Simulation summary

Within r²SCAN+rVV10, C₂H₅ClCuO₄ in P2₁/c, no. 14 is found to have an average Bader volume per Cu atom of 10.5 Å3, an average Bader volume per H atom of 3.3 Å3, an average Bader volume per C atom of 6.1 Å3, an average Bader volume per O atom of 15.2 Å3 and an average Bader volume per Cl atom of 28.9 Å3.
K₄NaF₆ in R-3c, no. 167 was studied in r2SCAN, where its average Bader volume per K atom equals 19.0 Å3, its average Bader volume per Na atom equals 7.5 Å3 and its average Bader volume per F atom equals 16.8 Å3.